Simulation summary

Crystal; Symmetry; experiment; Method; Result
Mg3HgTl2; P63/mmc; -; r2SCAN meta-GGA; "density 8.01 g/cm³; energy above competing phases 43 meV/atom; cohesive energy 1.71 eV/atom; states at Fermi level 0.32 per eV per atom"
RbLuO2; R-3m; density 7.6 g/cm³; r2SCAN meta-GGA; "density 7.42 g/cm³; energy above competing phases -108 meV/atom; cohesive energy 5.60 eV/atom"
Ti6PbBi3; R3m; -; r2SCAN meta-GGA; "density 8.74 g/cm³; cohesive energy 3.96 eV/atom; states at Fermi level 0.68 per eV per atom"
RuVF6; P-1; -; r2SCAN+U; "density 4.47 g/cm³; energy above competing phases 12 meV/atom"
Cs2CaCl4; I4/mmm; -; GGA-PBE; "density 2.88 g/cm³; energy above competing phases -2 meV/atom; cohesive energy 3.54 eV/atom"
rhombohedral NiHfF₆; R3̄; -; r2SCAN+U; "density 5.14 g/cm³; energy above competing phases 13 meV/atom"
monoclinic AuO₂ (gold dioxide); P2/m; -; r2SCAN meta-GGA; "density 9.79 g/cm³; energy above competing phases 229 meV/atom; cohesive energy 2.93 eV/atom"
orthorhombic KFeO₂ (potassium monoferrite); Ima2; -; r2SCAN+U; "density 3.29 g/cm³; energy above competing phases 24 meV/atom"
orthorhombic CsMnCrF₆; Imma; CsMnCrF6 (cubic, Fd-3m): density 4.08 g/cm³ (pycnometry); r2SCAN+U; "density 4.01 g/cm³; energy above competing phases -25 meV/atom"
orthorhombic MnFeO₂; Fdd2; -; r2SCAN+U; density 4.65 g/cm³
tetragonal Pd₂AgCd₃; P4/mmm; -; r2SCAN meta-GGA; "density 10.37 g/cm³; energy above competing phases 3 meV/atom; cohesive energy 2.70 eV/atom; states at Fermi level 0.33 per eV per atom"
monoclinic K₂Tl₈Se₅; C2; -; r2SCAN+rVV10; "density 7.50 g/cm³; energy above competing phases 28 meV/atom; cohesive energy 2.86 eV/atom"
MnPdO2; C2/m; -; r2SCAN meta-GGA; "density 7.02 g/cm³; energy above competing phases 80 meV/atom; cohesive energy 4.68 eV/atom; states at Fermi level 0.46 per eV per atom"
cubic Mn₂CoNi; Fm3̄m; -; r2SCAN meta-GGA; "density 7.89 g/cm³; cohesive energy 4.21 eV/atom; states at Fermi level 0.42 per eV per atom"
orthorhombic KLaThTe₄; I2₁2₁2₁; -; r2SCAN+rVV10; "density 6.69 g/cm³; energy above competing phases 31 meV/atom; cohesive energy 4.67 eV/atom"
monoclinic CrV₂O₅; Cc; -; r2SCAN+U; density 4.78 g/cm³
tetragonal Ag₄GeS₄; P4̄2₁c; -; GGA-PBE; "density 5.77 g/cm³; energy above competing phases 45 meV/atom; cohesive energy 3.03 eV/atom"
tetragonal VPt₂Zn; P4/mmm; -; r2SCAN meta-GGA; "density 14.92 g/cm³; cohesive energy 5.01 eV/atom; states at Fermi level 0.54 per eV per atom"
orthorhombic NaHf₂N₃; Immm; -; r2SCAN meta-GGA; "density 9.80 g/cm³; cohesive energy 6.32 eV/atom"
monoclinic Li₃BiHgS₄; Cm; -; r2SCAN+rVV10; "density 5.00 g/cm³; energy above competing phases 42 meV/atom; cohesive energy 3.17 eV/atom"
rhombohedral Fe₃CrO₆; R3; -; r2SCAN meta-GGA; "density 5.30 g/cm³; energy above competing phases 8 meV/atom; cohesive energy 5.32 eV/atom"
orthorhombic K₂CuBr₂Cl₂; Cmmm; -; r2SCAN+rVV10; "density 2.94 g/cm³; energy above competing phases 17 meV/atom; cohesive energy 3.13 eV/atom"
orthorhombic CsSrCl₃ (cesium strontium chloride); Pnma; -; r2SCAN+rVV10; "density 3.31 g/cm³; energy above competing phases 29 meV/atom; cohesive energy 4.02 eV/atom"
orthorhombic Mg₂MnH₇; Imm2; -; r2SCAN meta-GGA; "density 2.56 g/cm³; energy above competing phases 40 meV/atom; cohesive energy 2.48 eV/atom"